DFT results

rutile TiO$_2$ with 2 Ti replaced by Al and 2 by Sb in a supercell of 8 formula units, lowest arrangement found, stress-free, space group Cmmm, the ideal rutile cell's axes a ≤ b by PBEsol on r2SCAN+rVV10 geometries (remark: not checked against measurements) => mean Born effective charge of Ti along a 4.70 e, mean Born effective charge of Ti along b 4.70 e, mean Born effective charge of Ti along c 7.40 e, mean Born effective charge of Al along a 3.79 e, mean Born effective charge of Al along b 3.79 e, mean Born effective charge of Al along c 3.38 e
a-Si$_3$N$_4$ slab terminated by NH$_2$ (4.3 nm⁻²) and NH (4.3 nm⁻²), tricarbonyl(trimethylenemethane)ruthenium adsorbed on a full inhibitor layer of dichlorodimethylsilane (bound by SiMe2Cl2 + H* → SiC2H6Cl* + HCl; 2.6 per nm²), 1.16 nm² cell by HSE06-D3(BJ)//r2SCAN+rVV10 (remark: not checked against measurements; one patch of a glass that a learned potential made; the slab has a lower form) => molecular adsorption energy (negative if bound) -0.58 eV
Ga$_2$O$_3$ in the amorphous state, O atom (neighbours Ga at 1.77 Å (which has 4 O), Ga at 1.94 Å (3 O), Ga at 1.95 Å (6 O); 3.23 Å from the defect) at an O vacancy (charge 0; the missing O was bonded to 3 Ga; nearest metals Ga at 1.7 Å, Ga at 1.9 Å, Ga at 3.1 Å, Ga at 3.2 Å and Ga at 3.7 Å), 1 eV broadening, energy scale calibrated to ZnO's measured peak by LAK with a full core hole on r2SCAN geometries (remark: not checked against measurements; a learned potential made the glass; includes a lasting rearrangement of the glass) => peak cross-section of the O K-edge absorption (1st of 3 peaks) 0.84 Mb, peak cross-section of the O K-edge absorption (2nd of 3 peaks) 1.08 Mb, peak cross-section of the O K-edge absorption (3rd of 3 peaks) 0.41 Mb
bare monoclinic HfO2(-111), Cl atom (bonded to 2 Hf of the surface) of reacted SiCl4 (split into Cl3Si (on Hf and O) and Cl (on Hf)), coverage 0.76 per nm² by r2SCAN on r2SCAN+rVV10 geometries (remark: other products may be lower) => Bader charge of Cl (ground state) -0.72 e, Bader charge of Cl (with the core hole, counting its charge) 0.01 e, adsorbate's gain of Bader electrons with the core hole (which overstates the charge transfer) 0.23
InGaZnO$_4$ in the amorphous state, Zn atom (bonded to 4 O; 2.51 Å from the defect) at interstitial H (charge -1; as a hydroxyl; nearest metals Zn at 2.4 Å, Zn at 2.5 Å, In at 2.6 Å, Zn at 3.0 Å and Ga at 3.4 Å) by LAK on r2SCAN geometries (remark: such values missed their lab check; a learned potential made the glass; metals trap two of the electrons, and in HSE06 such forms are almost never as stable as charge +1) => quadrupole coupling C_Q of ⁶⁷Zn 32.3 MHz
In on Al's site near the interface of amorphous Al2O3 on amorphous InGaZn4O7, 2.1 Å into the amorphous Al2O3 from interface 1, at a site bonded to 4 O, Fermi level at the VBM of amorphous InGaZn4O7, against tetragonal In and fcc Al by HISS (remark: one site in one model; a hybrid's energy for a metal is a doubtful reference; not checked against measurements) => formation energy (charge 0) 4.43 eV
wurtzite ZnO (P63mc), Mn on Zn's site, net spin 3 μB at charge +2 and 4 μB at charge +1 by DD-r2SCAN (remark: the carrier changes its orbital on the way; from an extrapolated curve; such barriers missed their lab check, and real ones can be far lower) => classical capture barrier from the configuration-coordinate curves (electron capture at charge +2) 0.58 eV, Marcus capture barrier (electron capture at charge +2) 0.71 eV, Marcus capture barrier (hole capture at charge +1) 0.12 eV
first transition state in the aqueous cleavage of the Si-O bond of Si(CH=CH2)(OH)2-OSiH3 (a cluster model of a low-k film or a silane's monolayer) by HF, 3 further explicit waters, etchant at 1 mol/L, associative path; at this point: Si-F forms and 2 H transfers by ωB97M-V/SMD//B3LYP-D4 => Si-O Wiberg bond order (bond to the leaving group) 0.59, intrinsic atomic orbital charge on the central Si 1.79 e, intrinsic atomic orbital charge on the leaving O -1.04 e, Si-F Wiberg bond order (forming bond) 0.32
SiO$_2$(101) (α-cristobalite, OSiMe3: 2.4 nm⁻², OH: 2.4 nm⁻²), Cl atom (bonded to Si of the surface) of reacted BCl3 (split into CH3BCl2 (with CH3 from the slab, with no bond to the surface) and Cl (on Si)), coverage 0.61 per nm² by r2SCAN ΔSCF on r2SCAN+rVV10 geometries (remark: its lab check passed, but had no case like this; one of several forms of this termination; other products may be lower) => core-level Cl 2p3/2 binding energy (from the vacuum level of the adsorbate-free surface, calibrated to one measured line) 204.44 eV
a Si vacancy near the interface of SiO2 on Si0.75Ge0.25(110) strained to Si, 4.5 Å into the Si0.75Ge0.25 from interface 2, at a site bonded to 1 Ge + 3 Si by TASK (remark: one site in one model; a nearby site is lower; a lower state of another sort isn't counted; the same calculation in HSE06 missed its lab check) => transition level above valence band of Si0.75Ge0.25 (-1/-2) 0.76 eV
Si(111), with one H on each top Si atom, after replacing 0.9 H per nm² by Br, reaction H(surface) + 1/2 Br2(g) → Br(surface) + 1/2 H2(g), 1.15 nm² cell by rev-vdW-DF2//r2SCAN+rVV10 (remark: r2SCAN+rVV10 missed its lab check on metals) => mean reaction energy (from zero up to this coverage) -1.40 eV
NiSi(010) (clean surface, Pnma indexing, b = shortest axis), surface Si atom (bonded to 4 Ni and Si, and to F of the adsorbate; 0.1 Å above the adsorbate-free surface's top heavy atom) beside reacted hexafluorobutadiene (split into C4F5 (on Ni and Si) and F (on Si)), coverage 0.89 per nm² by RPBE ΔSCF on r2SCAN+rVV10 geometries (remark: its lab check passed, but had no case like this; the thin slab distorts; the surface is metastable, as it has a lower form; other products may be lower) => core-level Si 2p3/2 binding energy (from the Fermi level, calibrated to one measured line) 100.24 eV, core-level Si 2p3/2 binding-energy shift (relative to the substrate's own line) 0.57 eV